r2SCAN meta-GGA predicts that monoclinic Cu<sub>5</sub>SiAsS<sub>7</sub>(10-3) (#4) has a γ<sub>surf</sub> of 0.33 J m⁻².